Simulation summary

crystal	space group	system	method	RPBE molecular adsorption energy of CO2 [eV]
K2PdAs2	Cmcm	(110) surface	RPBE	-0.54
(001)-oriented tetragonal PrCoGe surface	P4/nmm	-	RPBE	-1.08